{"formula": "sodium cobalt oxide (Na4CoO4)", "sg": "No. 2", "xc": "r2SCAN+U", "C44 [GPa]": 23.3, "C55 [GPa]": 27.9, "C66 [GPa]": 32.2, "C14 [GPa]": -2.3, "C15 [GPa]": 8.5, "C16 [GPa]": 1.1}
{"formula": "Sr2Pb2CuFeO6", "sg": "No. 26", "xc": "r2SCAN+U", "C44 [GPa]": 40.4, "C55 [GPa]": 19.5, "C66 [GPa]": 17.6}
{"formula": "C10H4Cl2N2S", "sg": "P-1", "xc": "r2SCAN+rVV10", "C44 [GPa]": 12.5, "C55 [GPa]": 2.8, "C66 [GPa]": 2.5, "C14 [GPa]": -0.3, "C15 [GPa]": 1.2, "C16 [GPa]": 0.2}
{"formula": "C12H10Cl3N2Sb", "sg": "P-1", "xc": "r2SCAN+rVV10", "C45 [GPa]": -0.1, "C46 [GPa]": 1.2, "C56 [GPa]": -0.1}
{"formula": "lanthanum silver aluminum sulfide (La2AgAlS5)", "sg": "No. 36", "xc": "r2SCAN", "C44 [GPa]": 21.1, "C55 [GPa]": 42.6, "C66 [GPa]": 32.7}
{"formula": "AgC3O2N4H3", "sg": "No. 2", "xc": "r2SCAN+rVV10", "C11 [GPa]": 23.6, "C12 [GPa]": 22.7, "C13 [GPa]": 23.7, "C22 [GPa]": 55.8, "C23 [GPa]": 18.9, "C33 [GPa]": 65.9}
{"formula": "germanium(IV) fluoride", "sg": "No. 217", "xc": "r2SCAN+rVV10", "C11 [GPa]": 17.2, "C12 [GPa]": 13.0, "C44 [GPa]": 9.1}
{"formula": "HfTa2Ga", "sg": "Cmcm", "xc": "r2SCAN", "C11 [GPa]": 218, "C12 [GPa]": 86.9, "C13 [GPa]": 175, "C22 [GPa]": 311, "C23 [GPa]": 101, "C33 [GPa]": 187}
{"formula": "RuSi2", "sg": "Cmce", "xc": "r2SCAN", "C11 [GPa]": 313, "C12 [GPa]": 136, "C13 [GPa]": 109, "C22 [GPa]": 386, "C23 [GPa]": 129, "C33 [GPa]": 376}
{"formula": "ordered Sr0.5Ca0.5N2", "sg": "No. 5", "xc": "r2SCAN", "C11 [GPa]": 118, "C12 [GPa]": 40.0, "C13 [GPa]": 43.5, "C22 [GPa]": 120, "C23 [GPa]": 51.6, "C33 [GPa]": 109}
{"formula": "C12H17KO", "sg": "No. 4", "xc": "r2SCAN+rVV10", "remark": "elastically unstable", "C46 [GPa]": 0.2}
{"formula": "intermetallic Ba2MgSn6", "sg": "No. 164", "xc": "r2SCAN", "C11 [GPa]": 61.1, "C12 [GPa]": 29.4, "C13 [GPa]": 26.5, "C33 [GPa]": 79.0, "C44 [GPa]": 20.7, "C14 [GPa]": -3.0}
{"formula": "C21H13CdNO4", "sg": "No. 2", "xc": "r2SCAN+rVV10", "C44 [GPa]": 11.3, "C55 [GPa]": 17.5, "C66 [GPa]": 7.5, "C14 [GPa]": 5.2, "C15 [GPa]": -5.9, "C16 [GPa]": -4.0}
{"formula": "epsilon-zirconium dihydride", "sg": "No. 139", "xc": "r2SCAN", "C11 [GPa]": 231, "C12 [GPa]": 96.0, "C13 [GPa]": 110, "C33 [GPa]": 163, "C44 [GPa]": 32.0, "C66 [GPa]": 6.3}
{"formula": "intermetallic HfRh2Zn", "sg": "No. 225", "xc": "r2SCAN", "C11 [GPa]": 289, "C12 [GPa]": 157, "C44 [GPa]": 96.8}
{"formula": "cesium silver phosphide (Cs2AgP)", "sg": "No. 63", "xc": "r2SCAN+rVV10", "C11 [GPa]": 47.7, "C12 [GPa]": 12.5, "C13 [GPa]": 9.4, "C22 [GPa]": 35.7, "C23 [GPa]": 20.4, "C33 [GPa]": 33.4}
{"formula": "intermetallic Ca2ZnSn2", "sg": "No. 12", "xc": "r2SCAN", "C44 [GPa]": 30.5, "C55 [GPa]": 33.9, "C66 [GPa]": 26.0, "C15 [GPa]": 4.2, "C25 [GPa]": 5.3, "C35 [GPa]": -3.4}
{"formula": "La6As3P2Se", "sg": "No. 12", "xc": "r2SCAN+rVV10", "C46 [GPa]": -9.5}
{"formula": "barium aluminum germanide (Ba3AlGe3)", "sg": "No. 44", "xc": "r2SCAN", "C11 [GPa]": 78.5, "C12 [GPa]": 20.1, "C13 [GPa]": 12.9, "C22 [GPa]": 70.4, "C23 [GPa]": 22.4, "C33 [GPa]": 72.4}
{"formula": "MgPtTeO6", "sg": "No. 102", "xc": "r2SCAN", "C11 [GPa]": 247, "C12 [GPa]": 192, "C13 [GPa]": 123, "C33 [GPa]": 438, "C44 [GPa]": 103, "C66 [GPa]": 203}
{"formula": "La2Pd3CuP4", "sg": "P-4m2", "xc": "r2SCAN", "C11 [GPa]": 181, "C12 [GPa]": 97.2, "C13 [GPa]": 95.4, "C33 [GPa]": 192, "C44 [GPa]": 57.9, "C66 [GPa]": 35.6}
{"formula": "intermetallic Sr2CoGa6", "sg": "No. 12", "xc": "r2SCAN", "C44 [GPa]": 37.6, "C55 [GPa]": 29.1, "C66 [GPa]": 25.8, "C15 [GPa]": -7.1, "C25 [GPa]": 14.7, "C35 [GPa]": -19.4}
{"formula": "AgFeGe2O6", "sg": "C2/c", "xc": "r2SCAN+U", "C46 [GPa]": 0.7}
{"formula": "ScAlCO", "sg": "No. 186", "xc": "r2SCAN", "C11 [GPa]": 361, "C12 [GPa]": 83.4, "C13 [GPa]": 101, "C33 [GPa]": 375, "C44 [GPa]": 116}